Simulation summary

formula & symmetry & case & functional & remark & result & observed \\
\hline
(001) NaO2Pr surface & I41/amd, tetragonal & slab thickness = 5.4 Å & r²SCAN+SOC & - & largest spin moment on one atom 1.852 μB; largest orbital moment on one atom, in size 0.239 μB & - \\
ordered Hf0.5Zr0.5In0.5Al0.5 & P4mm, tetragonal & iron substituting for aluminum, 1 of 8 replaced & r2SCAN & - & substitution energy 1.1 eV & - \\
Ti2Ni & Fd-3m & - & SevenNet-0 (machine-learned potential) & - & formation energy -0.3 eV/atom & formation enthalpy -83.68 kJ/mol (298 K) \\
(010) magnesium telluride surface & Pmmn, orthorhombic & slab thickness = 21.0 Å & BLYP & - & electron affinity 3.0 eV & - \\
Co3Mn & P-6m2, hexagonal & neutral missing manganese atom, 36 atoms/cell & r2SCAN & doubtful & net spin moment of the cell 76.44 μB & - \\
Hf3ZrRh2 & P4mm & Ti substituting for Hf (next to 5 Hf, 4 Rh and 4 Zr), 1 in 12 & r2SCAN & - & lattice constant a 3.247 Å; lattice constant c 10.56 Å; mean distance from the doped site to its 13 nearest neighbours 3.033 Å; change in volume per atom -1.069 % & - \\
(110) GaNi2SbZr2 surface & I-42d, tetragonal & slab thickness = 4.2 Å & LDA & - & electron affinity 4.0 eV & - \\
(100) BiIn2Ti5 surface & I4/mmm, tetragonal & slab thickness = 8.4 Å & HISS & - & theoretical band gap 0.0 eV & - \\
Cu2Pt7 & P-31m, trigonal & - & HSE06 & - & theoretical band gap 0.0 eV & - \\
AsGaIn5NP4 & R3, rhombohedral & - & PBEsol & - & formation energy -0.2 eV/atom & - \\
Au3Cu & - & (0001) thin film, ~12 Å thick ({0001} of the parent hexagonal lattice), outermost Au replaced by Pd & PBEsol & - & work function 5.2 eV & - \\
AlHf4N2Zn & P-6m2, hexagonal & neutral missing nitrogen atom, 32 atoms/cell & PBEsol & - & density of states within about 0.4 eV of the Fermi level 0.438 states/eV per atom & - \\
(110) NiPt3 surface & Pmmm, orthorhombic & slab thickness = 4.4 Å & LDA & doubtful & spin polarisation near the Fermi level -36.61 % & - \\
(10-10) CuGeSc surface & P-62m, hexagonal & slab thickness = 5.6 Å & vdW-DF & - & density of states within about 0.2 eV of the Fermi level 0.407 states/eV per atom & - \\
Cu3Au-type Ir3V & - & iron substituting for vanadium, 1 of 8 replaced & r2SCAN & - & lattice constant a 3.810 Å; mean distance from the doped site to its 12 nearest neighbours 2.713 Å; change in volume per atom 0.022 % & - \\
(10-10) Cu2Mg surface & P63/mmc, hexagonal & slab thickness = 4.3 Å & PBEsol & doubtful & density of states within about 0.2 eV of the Fermi level 0.391 states/eV per atom & - \\
Hf3N6Sc2Y & C2/m, monoclinic & neutral missing hafnium atom (site 2 of 2), relative to the pure elements, supercell of 36 atoms & optB88-vdW & doubtful: it includes the strain energy of another functional's geometry & formation energy 3.9 eV & - \\
BiO8SbV2 & Pnc2, orthorhombic & - & PBEsol & doubtful: two programs disagree under PBEsol & hole mass (harmonic mean over directions) 1.263 m_e & - \\
Cu3Mg2Zn & P63/mmc, hexagonal & neutral magnesium-on-zinc antisite, 36 atoms/cell & HISS & - & density of states within about 0.4 eV of the Fermi level 0.279 states/eV per atom & - \\
ordered KTa0.5Nb0.5O3 & Cm, monoclinic & zirconium substituting for niobium, 1 of 4 replaced & PBEsol & doubtful & net spin moment of the cell 0.447 μB; largest spin moment on one atom 0.026 μB & - \\
Co2Fe6Mn6Ni & Cm, monoclinic & - & PBEsol & - & mean distance from Ni to its 12 nearest neighbours 2.443 Å; mean distance from Co to its 12 nearest neighbours 2.437 Å & - \\
WCl2Br2 & Immm & neutral W-on-Br antisite (site 1 of 2), 30-atom cell & rev-vdW-DF2 & - & net spin moment of the cell 1.075 μB; largest spin moment on one atom 0.636 μB & - \\
ordered Hf0.2Zr0.8C & C2/m, monoclinic & neutral interstitial oxygen atom, 30 atoms/cell & vdW-DF2 & - & density of states within about 0.4 eV of the Fermi level 0.168 states/eV per atom & - \\
Y2AlN3 & C2/m & - & HSE06 & - & formation energy -1.4 eV/atom & - \\